DFT results

amorphous SiO2 with a free OH density of 1.4 nm⁻², etch step (*O)SiF3 + HCl(g) → *OH + SiClF3(g) (HCl breaking the last Si-O back bond; once the site has reacted with 2 HF), Si site with initial Si-F bond lengths of 1.56, 1.57 and 1.58 Å and Si-O of 1.59 Å, cleavage of the 1.59 Å bond, 1.45 nm² surface cell by rev-vdW-DF2//r2SCAN+rVV10 (remark: not checked against measurements; one patch of a glass that a learned potential made; one site of one small amorphous model; the surface is metastable, as it has a lower form) → energy change on adsorption of the intact reactant (negative if bound) -0.37 eV, energy of the separated products relative to the separated reactants 0.52 eV, final-state energy relative to the separated reactants (products still adsorbed) 0.09 eV, energy required to desorb the volatile reaction product 0.43 eV
bulk InSb (F-43m) in which 3.12% of the indium sites are occupied by boron (impurity density 4.5×10²⁰ cm⁻³), neutral dopants in a periodic supercell, lattice constants fixed at the undoped r2SCAN+rVV10 values, without SOC by LAK on r2SCAN geometries (remark: not checked against measurements) → relative conduction band velocity at EF assuming one electron per dopant (doped over undoped, with the dopant-array band-folding correction) 0.97, fraction of spectral weight remaining in the unfolded conduction band at the one-electron-per-dopant filling level 87 %, fraction of conduction-band weight on boron at the level one electron per dopant would fill to 4.0 %, site-projected conduction-band weight (replaced atom, before doping, at the level reached with one electron per dopant) 1.6 %
H/Ge(110) surface, H-covered everywhere but the reaction site, reaction GeH3* + H* → GeH2* + H2(g) (elimination from an adsorbed fragment; the group's H leaves with the other site's H) at two bonded surface atoms (Ge-GeH3 and Ge-H), slab model with a 1.36 nm² lateral cell by HSE06-D3(BJ)//r2SCAN+rVV10 with a ωB97M-V cluster correction (remark: not checked against measurements; other bonds change too) → reverse barrier from the adsorbed products 0.42 eV
SiO2 on diamond(111), model's 24 Si atoms bonded to four O in the amorphous SiO2 in a stack by PBEsol on HSE06 geometries (remark: atoms' shifts narrowly missed their lab check; one small model of the interface; the frozen core made Si's shifts 12% too large in test molecules) → mean initial-state Si 2p BE shift vs. the mean line inside the a-SiO2 -0.59 eV, initial-state Si 2p XPS shift (minimum, referenced to the average peak position inside the amorphous SiO2 film) -1.31 eV, Si 2p ΔBE_max (initial state, vs. a-SiO2 interior mean) 0.18 eV
bare (0001)-oriented β-Si3N4 surface, C atom (in C12H9Co2O6; bonded to O and Co; C-O 1.23 Å, C-Co 1.66 Å) of reacted dicobalt hexacarbonyl tert-butylacetylene (split into C12H9Co2O6 (on N and Si) and H (on N)), surface coverage 0.67 nm⁻² by r2SCAN on r2SCAN+rVV10 geometries (remark: the surface is metastable, as it has a lower form; other products may be lower; less sure, as electrons probably drifted into a level that the hole pulls down) → C Bader charge (core-hole state, incl. hole charge) 0.07 e, adsorbate Bader electron gain in the core-hole state (overstates charge transfer) 0.31
ZrN (zirconium(III) nitride) in Fm-3m, [100] compression with full transverse and shear relaxation by r²SCAN (remark: past the first instability in r2SCAN) → transverse strain along [010] at 14% compressive strain 3.2 %, transverse strain along [010] at 16% compressive strain 3.9 %, transverse strain along [010] at 18% compressive strain 4.8 %, transverse strain along [010] at 20% compressive strain 5.8 %, transverse strain along [010] at 22% compressive strain 7.2 %, transverse strain along [010] at 23% compressive strain 9.0 %
surface-fluorinated α-Al2O3(0001), 10.2 F nm⁻², ligand transfer F* + B(CH3)3 → CH3* + BF(CH3)2, which hands CH3 to a top Al atom (originally bonded to 2 O and 2 F), periodic surface cell, 1.37 nm² in area by r2SCAN+rVV10 (remark: this method missed its lab check on barriers; the starting site has a lower form) → Ea from the adsorbed state 0.38 eV, ETS relative to the separated reactants -0.02 eV, reverse barrier from the adsorbed products 0.20 eV
short-circuited RuAl(110)/Hf0.5Zr0.5O2(001)/RuAl(110) capacitor with a ferroelectric Pca2_1 film, 10 cation layers thick, ordered alloy, CsCl-type RuAl strained to match the film, abrupt interfaces, single domain, polarization relative to cubic fluorite by LDA on r2SCAN+rVV10 geometries (remark: not checked against measurements) → E⊥ in the film (normal to the film plane, negative if opposing P) 0.2 MV/cm
a-In-Ga-O (cation ratio In:Ga = 1:2), H atom (of a hydroxyl; nearest O at 0.974 and 1.96 Å; its O has Ga at 1.83 Å (which has 4 O), In at 2.19 Å (6 O)) at interstitial H (charge -1; as a hydroxyl; nearest metals Ga at 2.5 Å, In at 2.7 Å, Ga at 2.8 Å, Ga at 3.0 Å and In at 3.1 Å) by r²SCAN (remark: such values missed their lab check, which had only other elements; a learned potential made the glass; metals trap two of the electrons, and in HSE06 such forms are almost never as stable as charge +1) → NQCC C_Q for ²H 0.262 MHz, quadrupole asymmetry parameter η 0.09
substrate-free graphene, one impact of a neutral 50 eV Ar atom, incident along the normal, aimed at a point 0.1 Å from the middle of the widest gap between the top atoms, trajectory axis 1.32 Å from a surface-top C and 1.36 Å from another surface-top C, slab temperature 0 K, at maximum force on the projectile by PBEsol on r2SCAN geometries (remark: not checked against measurements; one trajectory, not a mean) → potential energy U, with U = 0 for the slab at rest and the projectile infinitely far away 19.74 eV
breaking of the Sc-N bond in a cluster model of ScN, Sc(OH)F(H2O)-NHSc(OH)2(H2O), on reaction with F⁻ in the aqueous phase, 3 additional explicit waters, etchant concentration 1 mol/L, via initial coordination of the entering group to the metal by ωB97M-V/SMD//B3LYP-D4 (remark: this method missed its lab check; includes the metal's uptake of water; the metal may hold too few waters; forms with a further bridge, which can be much lower, were left out) → Gibbs free energy of the reactant complex relative to the separated reactants at 25 °C -59.8 kJ/mol, Gibbs energy of activation Δ‡G for TS1 measured from the isolated reactants (formation of the Sc-F bond, 25 °C) -35.6 kJ/mol, G(intermediate) − G(separated reactants) at 25 °C (bond intact, new non-aqua ligand on the metal) -86.9 kJ/mol, relative Gibbs energy of TS2 (Sc-N cleavage and H transfer, 25 °C, separated reactants = 0) -40.4 kJ/mol, G_rel of the product complex (25 °C, reference: infinitely separated reactants) -146.8 kJ/mol
alpha-quartz germanium oxide in P3121, titanium-on-germanium substitution (Ti_Ge), charge +1, spin 1/2, about C1 symmetry, nucleus: Ge with 4 O at 1.73 to 1.76 Å, 4.36 Å from the atom with the most spin by DD-PBE0 on HSE06 geometries (remark: a lower, rearranged state exists; the isotropic part lacks core polarization) → ⁷³Ge Fermi contact hyperfine interaction 0.71 MHz, ⁷³Ge axial hyperfine parameter b (defined by A∥ = a + 2b) -0.01 MHz
cubic yttrium(III) oxide, defect pair of a nitrogen-on-oxygen substitution and a calcium-on-yttrium substitution (N_O–Ca_Y), charge -1, spin 1/2, on the Y site with 6 O at a mean 2.28 Å, about C1 symmetry, nucleus: O with 3 Y at 2.23 to 2.29 Å and 1 Ca at 2.31 Å, 3.03 Å from the atom with the most spin by PBEsol on HSE06 geometries → isotropic hyperfine parameter a for ¹⁷O -3.39 MHz, anisotropic part b of the ¹⁷O hyperfine interaction (A∥ = a_iso + 2b) -4.19 MHz, ¹⁷O nuclear quadrupole coupling e²Qq/h -0.34 MHz, ∫(ρ↑ − ρ↓) dV over the atom's Voronoi cell 0.026 electrons
Ru (elemental ruthenium) in P63/mmc, Br adatom on the (0001) surface, fcc-hollow adsorption of Br at the close-packed B ledge (triangular riser), binding to 2 Ru in the edge row and 1 in the terrace, line density 1/(8.1 Å), unreconstructed (01-19) vicinal face, terraces of mean width 10.5 Å bounded alternately by A and B ledges by RPBE on rescaled PBEsol geometries (remark: not checked against measurements) → ΔE vs. lowest-energy terrace site -0.23 eV
monoclinic hafnium dioxide, defect pair of a fluorine-on-oxygen substitution and a barium-on-hafnium substitution (F_O–Ba_Hf), 3-fold Hf-coordinated O site, mean distance 2.08 Å, total magnetic moment 0 μB for q = +1 and 1 μB for q = 0 by HSE06 (remark: one charge is never the lowest (negative U); from an extrapolated curve; such barriers missed their lab check, and real ones can be far lower) → Eb,n (classical, CC diagram, q = +1 before capture) 0.01 eV, Marcus-theory energy barrier to electron capture, initial charge +1 0.08 eV
GaN (gallium mononitride), defect pair of a fluorine-on-nitrogen substitution and a beryllium-on-gallium substitution (F_N–Be_Ga), ground-state configuration in each charge state by HSE06 (remark: not checked against measurements) → thermodynamic transition level ε(+1/-1) relative to the valence band maximum at a hydrostatic volumetric strain of -1.5% 3.077 eV, thermodynamic transition level ε(+1/-1) relative to the valence band maximum at a hydrostatic volumetric strain of +1.5% 3.089 eV, CTL (+1/-1) referenced to the valence band edge, -2% in-plane biaxial strain on (001) 2.977 eV, defect level E(+1/-1) − Ev in the most stable orientation, uniaxially stressed along [100] to -1% strain 2.982 eV, defect level E(+1/-1) − Ev in the most stable orientation, uniaxially stressed along [100] to +1% strain 3.040 eV
Hf (hafnium metal) in P63/mmc, lanthanum diffusion via vacancies, substituting for Hf, as a complex with a vacant Hf site by r²SCAN → La magnetic moment in the lowest-energy configuration 0 Bohr magnetons, relaxation volume Ω_rel of the lowest-energy state 0.6 Å^3, shortest La-Hf distance in the lowest-energy state 3.03 angstrom
CuAl2 (copper dialuminide) in I4/mcm, randomly distributed substitutional Ta on Al sites, 6.2 defects per 100 lattice sites, i.e. 9% of the Al sublattice by r2SCAN on PBEsol geometries → approximate percentage of the projected density of states at EF on Cu atoms 40 %, approximate percentage of the projected density of states at EF on Al atoms 26 %, approximate percentage of the projected density of states at EF on Ta atoms 35 %
Al7 Ga1 N8 in Cm, iridium-on-aluminum substitution (Ir_Al), ordered alloy, 4b site with 4 N nearest neighbors at an average distance of 1.89 Å, chemical potentials set to those of the pure elements by r2SCAN with HSE06 band edges (remark: not checked against measurements) → defect formation energy E^f for a mid-gap Fermi level 7.79 eV, ground-state defect charge for EF − EV = Eg/2 0.00 e
the reaction TaBr* → Ta* + Br* on Si-terminated TaSi2(10-12) precovered with 3.9 Cl per nm², 1.53 nm² cell by optB88-vdW//rev-vdW-DF2 (remark: the same calculation in rev-vdW-DF2 missed its lab check on clean surfaces' barriers; the layer rearranges into a higher form than its reference, and a lower one may exist; only an estimate, as no saddle converged) → forward barrier Ea,fwd, referenced to the adsorbed reactant 1.85 eV
amorphous InGaZnO4 with a low mass density of 5.24 g cm⁻³, O atom (bonded to 1 In, 1 Ga and 1 Zn; 2.32 Å from the defect) at interstitial H (charge +1; as a hydroxyl; nearest metals Zn at 2.5 Å, Zn at 2.6 Å, Ga at 3.3 Å, Zn at 3.4 Å and In at 3.4 Å) by r²SCAN (remark: such values missed their lab check; a learned potential made the glass; includes a lasting rearrangement of the glass) → ¹⁷O quadrupole coupling C_Q (eQV_zz/h) 2.36 MHz, quadrupole asymmetry parameter η 0.82
a-Ga-Zn-O (cation ratio Ga:Zn = 1:2), Zn atom (bonded to 4 O; 3.66 Å from the defect) at an O vacancy (charge 0; the missing O was bonded to 1 Ga and 2 Zn; nearest metals Ga at 1.5 Å, Zn at 1.5 Å, Zn at 1.9 Å, Ga at 3.0 Å and Zn at 3.3 Å) by LAK on r2SCAN geometries (remark: such values missed their lab check; a learned potential made the glass) → C_Q(⁶⁷Zn) 22.1 MHz
acid dissociation [Sr(H3SiO4)(H2O)6]⁺ ⇌ [Sr(H3SiO4)(OH)(H2O)5] + H⁺ in water, ligand, in any protonation state: silicate by PBE0-D3(BJ)/SMD//B3LYP-D4 with 12 explicit outer waters (remark: the same calculation in ωB97M-V/SMD missed its lab check; the method's mean absolute error on like measurements is 2.2 log units) → ionisation constant pKa at 25 °C 10.8
beta-gallia, lithium-on-gallium substitution (Li_Ga), charge 0, spin 1, on the Ga site with 4 O at a mean 1.84 Å, about C1 symmetry, nucleus: Ga with 6 O at 1.93 to 2.06 Å, 2.02 Å from the atom with the most spin, mean of 2 alike by r2SCAN on HSE06 geometries (remark: the isotropic part lacks core polarization; in a test radical the isotropic part was over 25% off the all-electron value) → isotropic hf interaction constant a of ⁶⁹Ga -33.6 MHz, anisotropic part (A∥ − a_iso)/2 of the ⁶⁹Ga hyperfine interaction -0.51 MHz
dissociation of SiClF2* into SiClF* and F* on the Si-terminated HfSi(210) surface (lattice parameters b < c < a) by rev-vdW-DF2 (remark: not checked against measurements) → reaction energy with each species adsorbed separately 0.01 eV
rutile SnO2(110) fluorinated to 4.7 terminal F and 4.7 bridging F per nm², etch step *SnF2 + HCl(g) → *SnF2-Cl + H (on 1 O) (HCl splitting its H-Cl bond), before the step the site Sn has bonds of 2.02, 2.02, 2.03 and 2.03 (to O) and 2.08 and 2.08 Å (to F), 1.29 nm² slab cell by rev-vdW-DF2//r2SCAN+rVV10 (remark: not checked against measurements; sensitive to the slab's thickness) → product energy relative to the separated reactants 1.03 eV
F adsorbed on clean Ir(100), coverage 20.4 nm⁻², periodic surface cell, 1.18 nm² in area by rev-vdW-DF2//r2SCAN+rVV10 (remark: a rebuilt layer, which a real surface needn't reach; r2SCAN+rVV10 missed its lab check on level shifts) → work function 7.89 eV, modification-induced work function change, ΔΦ 2.09 eV
monoclinic zirconium oxide, zinc-on-zirconium substitution (Zn_Zr), -2 charge state, 1 × 10²⁰ defects per cm³, at 300 K within the relaxation time approximation, excluding scattering by free carriers by HSE06 (partly with r2SCAN force constants) + T-matrix and Boltzmann transport (remark: the same calculation in r2SCAN missed its lab check on dopants that give free carriers; the defect's scattering is probably a little low; the host's anharmonic force constants fit less well than usual) → phonon MFP Λ at κ_cum/κL = 50% 17 nm
MgO in Fm-3m, Ga on Mg's site next to Ti on Mg's site, charge 0, spin 1/2, about C2v symmetry, nucleus: Mg with 6 O at 2.01 to 2.12 Å, 5.0 Å from the atom with the most spin, mean of 2 alike by r2SCAN on HSE06 geometries (remark: this charge is never the stable one) → ²⁵Mg quadrupolar coupling constant CQ -5.18 MHz, ∫(ρ↑ − ρ↓) dV over the atom's Voronoi cell -0.001 electrons
regular O site near the GeO2/Ge(001) interface, 0.6 Å into the amorphous GeO2 from interface 1, total charge +1, reaction: H in a bond of the channel → H on the interface's O by HSE06 + transition-state theory with a kT/h prefactor (remark: one path at one site in one model; an end point may not be fully relaxed; more than one step, with one saddle converged; the path dips below its start; the reactants have a lower arrangement; not checked against measurements) → common logarithm of the forward rate coefficient in s⁻¹, with zero-point correction, at 125 °C 4.5, common logarithm of the forward rate coefficient in s⁻¹, with zero-point correction, at 400 °C 8.1
HfN (hafnium(III) nitride) in Fm-3m, unsupported 0.48-nm-thick nanosheet with (110) faces, made, thickness of 3 atomic planes by r²SCAN (remark: not checked against measurements; magnetic here, unlike the bulk, perhaps spuriously) → formation energy per atom relative to the parent bulk crystal at 0 K 0.876 eV/atom, energy relative to bulk, normalised to the nominal surface area (T = 0 K) 2.93 J/m²
monoclinic (P21/c) HfO2 with Sr on 3.12% of the cation sites and Mo on 3.12% of the cation sites, stress-free, one quasi-random Hf30SrMoO64 cell by r2SCAN+rVV10 → ECN of O 3.3, mean interatomic distance from O to its bonded neighbors 2.121 angstrom